Computed values

Crystal, System, Functional, Remark, "log10 of the probability of reaction per impinging gas molecule at 300 °C, provided the layer does not block it"
reaction Mo(CH2CHCH2)Cp(CO)2* → Mo(CH2CCH2)Cp(CO)2* + H* on Mo(321) precovered with 6.6 CO per nm², supercell area of 1.67 nm², harmonic transition-state theory on r2SCAN+rVV10//rev-vdW-DF2, "the same calculation in rev-vdW-DF2 missed its lab check on clean surfaces' barriers; the barrier may be far too high, as the path may not begin at the reactant's lowest pose; any barrier to entering the layer is left out; may be too fast, as any rise to the separated fragments isn't counted", 0.0